* Zn5In2S8 (No. 119): PET-OMat-S (machine-learned potential) VRH shear modulus G 26.02 GPa, Young's modulus (Voigt–Reuss–Hill average) 66.77 GPa, stiffness matrix element C11 92.45 GPa, stiffness matrix element C12 20.18 GPa, stiffness matrix element C13 40.81 GPa, stiffness matrix element C33 73.65 GPa
* Ti5MoSb2 (No. 115): PBEsol (remark: doubtful) phonon-limited in-plane resistivity ρab at 300 K 109.7 μΩ·cm, phonon contribution to the c-axis resistivity at 300 K 153.4 μΩ·cm, electron-phonon coupling strength λ 1.213, mean free path of electrons at 300 K 0.951 nm